## amorphous HfO₂ with 6.7×10¹⁴ OH/cm², (cyclopentadienyl)tris(dimethylamido)zirconium adsorbed on a full inhibitor layer of aniline (bound by aniline + OH* → C6H6N* + H2O; 4.2 per nm²), less one molecule per cell,, 1.19 nm² supercell
rev-vdW-DF2//r2SCAN+rVV10 results
remark: not checked against measurements; one patch of a glass that a learned potential made
molecular adsorption energy (negative if bound): -0.69 eV

## pristine Ru(0001), reaction Hf(MeCp)2Me2 → C14H19Hf* + H* (by C-H scission; Hf(MeCp)2Me2 = dimethylbis(methylcyclopentadienyl)hafnium) at a full inhibitor layer of (dimethylamino)trimethylsilane (bound by SiMe3(NMe2) → SiC5H14N* + ½ H2; 1.9 per nm²), supercell area 1.57 nm², p_gas = 10 Pa
transition-state theory on r2SCAN+rVV10 results
remark: not checked against measurements; assumes that the H is carried off; the inhibitors move aside, over an unknown barrier; with estimated vibrations
log10 of the net rate per site in s⁻¹, ignoring competing reactions (150 °C): -7.0
log10 of the net rate per site in s⁻¹, ignoring competing reactions (250 °C): -6.3
log10 of the net rate per site in s⁻¹, ignoring competing reactions (350 °C): -5.8

## TiN(111), with a full layer of O in the places of the next N, and H on one O in three, reaction C5H13O3Si* + H2O → C5H14O3Si + OH* at a full inhibitor layer of trimethoxy(propyl)silane (bound by Si(nPr)(OMe)3 + H* → SiC5H13O2* + CH4O; 1.8 per nm²), 1.62 nm² cell, gas at 10 Pa
transition-state theory on rev-vdW-DF2//r2SCAN+rVV10 results
remark: r2SCAN+rVV10 missed its lab check on layers' densities and losses
Arrhenius activation energy of desorption of the gaseous product (250 °C): 1.44 eV
log10 of the rate constant of desorption of the gaseous product in s⁻¹ (250 °C): 4.7

## SiOCH model surface of methylated a-SiO₂ (2.8 Si-CH₃/nm², 1.4 OH/nm²), (1,3-cyclohexadiene)(methylcyclopentadienyl)iridium adsorbed on a full inhibitor layer of (dimethylamino)trimethylsilane (bound by SiMe3(NMe2) + H* → SiC3H9* + C2H7N; 0.7 per nm²), supercell area 1.45 nm², p_gas = 10 Pa
transition-state theory on HSE06-D3(BJ)//r2SCAN+rVV10 results
remark: not checked against measurements; one patch of a glass that a learned potential made; the slab may have a lower form; with estimated vibrations
log10 of the equilibrium fractional coverage by the intact molecule, ignoring reactions (250 °C): -7.7

## pristine Cu(111), reaction [C4H9S]* + Ru(tmm)(CO)3 → [C4H9S]Ru(tmm)(CO)2* + CO (Ru(tmm)(CO)3 = tricarbonyl(trimethylenemethane)ruthenium) at a full inhibitor layer of diethyl sulfide (bound by Et2S → C4H9S* + ½ H2; 2.7 per nm²), supercell area 1.48 nm², p_gas = 10 Pa
transition-state theory on optB88-vdW//r2SCAN+rVV10 results
remark: not checked against measurements; an unconfirmed saddle; with estimated vibrations
log10 of the rate constant of the reaction from the adsorbed state in s⁻¹ (250 °C): -2.0
log10 of the reaction probability per collision (250 °C): -15.8

## pristine Mo(110), reaction C8H20NSi* + H2 → SiMe2(nBu)(NMe2) + H* at a full inhibitor layer of butyl(dimethylamino)dimethylsilane (bound by SiMe2(nBu)(NMe2) → SiC8H20N* + ½ H2; 2.0 per nm²), 1.54 nm² supercell
rev-vdW-DF2//r2SCAN+rVV10 results
remark: r2SCAN+rVV10 missed its lab check on layers' densities and losses; a barrierless path may exist; a higher saddle may lie on the way
transition-state energy (relative to the separated reactants): 0.05 eV
largest barrier from a minimum on the path itself: 1.33 eV

## wurtzite CoO(0001) with 5.7 bridging OH per nm² (a model of cobalt's native oxide), reaction HfCp(NMe2)3 → Hf(C5H5)(NMe2)2* + NMe2* (HfCp(NMe2)3 = (cyclopentadienyl)tris(dimethylamido)hafnium), 1.40 nm² cell
r2SCAN+rVV10 results
length of the new Hf-O bond in the product: 2.10 Å
length of the new N-Co bond in the product: 2.01 Å

## β-Si₃N₄(0001) with 6.0 OH/nm² and 6.0 NH/nm², trimethoxy(propyl)silane adsorbed, supercell area 1.50 nm², p_gas = 10 Pa
transition-state theory on HSE06-D3(BJ)//r2SCAN+rVV10 results
remark: not checked against measurements; the slab has a lower form
log10 of the equilibrium fractional coverage by the intact molecule, ignoring reactions (250 °C): -6.1

## amorphous MoO3 with 4.1 OH per nm² (a model of molybdenum's native oxide), reaction O-H* + Ru(PhEt)(Et-chd) → O-Ru(Et-chd)(PhEt·H)* (Ru(PhEt)(Et-chd) = (1-ethyl-1,4-cyclohexadiene)(ethylbenzene)ruthenium), 1.46 nm² cell, gas at 10 Pa
transition-state theory on optB88-vdW//r2SCAN+rVV10 results
remark: r2SCAN+rVV10 missed its lab check on sticking probabilities; a higher saddle may lie on the way; a lower path may exist; one patch of a glass that a learned potential made; with estimated vibrations
log10 of the rate constant of the reaction from the adsorbed state in s⁻¹ (250 °C): -3.1

## bare W(110), tris(dimethylamino)silane adsorbed on a full inhibitor layer of aniline (bound by aniline → C6H6N* + ½ H2; 2.7 per nm²), less one molecule per cell,, 1.48 nm² cell
rev-vdW-DF2//r2SCAN+rVV10 results
remark: not checked against measurements
molecular adsorption energy (negative if bound): -0.93 eV

## (0001) facet of wurtzite-type ZnO bearing 5.6 bridging hydroxyl (OH) groups per square nanometer, reaction RuCp2 → Ru(C5H5)* + C5H5* (RuCp2 = bis(cyclopentadienyl)ruthenium), 1.08 nm² supercell
ωB97M-V//r2SCAN+rVV10 results
remark: not checked against measurements; the polar slab has an unscreened field
reaction energy (from the separated reactants to the adsorbed products): 0.76 eV